First-principles data

Task: estimate the GGA-PBEsol result for As₂NbZr (P6₃mc, No. 186).
Answer: elastic stiffness constant C33 213.8 GPa, elastic stiffness constant C44 129.8 GPa, polycrystalline Poisson's ratio ν (Hill average) 0.295, polycrystalline P-wave velocity 5.642 km s⁻¹, vt (polycrystal) 3.044 km s⁻¹ and Debye characteristic temperature from elastic data 380.8 K

Task: estimate the GGA-PBEsol result for Ca₃PbS₈Sr₃ (R3̄m, No. 166).
Answer: elastic stiffness constant C33 83.32 GPa, elastic stiffness constant C44 35.71 GPa, polycrystalline Poisson's ratio ν (Hill average) 0.246, polycrystalline P-wave velocity 4.913 km s⁻¹, vt (polycrystal) 2.852 km s⁻¹ and Debye characteristic temperature from elastic data 318.9 K